{"compound": "Be2Mg3Se2Te3", "space_group": "R3m, #160", "system": "+1% equibiaxial strain in (0001)", "method": "SCAN+rVV10", "hole mass (harmonic mean over directions) [m_e]": 0.490, "energy relative to the unstrained cell [meV/atom]": 1.397, "mean in-plane stress, positive in tension [GPa]": 0.871}
{"compound": "WSe3O12", "space_group": "C2, #5", "system": "uniaxial strain ε = -1% along [001]", "method": "PET-MAD-S 1.6 (machine-learned potential)", "energy relative to the unstrained cell [meV/atom]": 0.854, "uniaxial stress, positive in tension [GPa]": -2.781}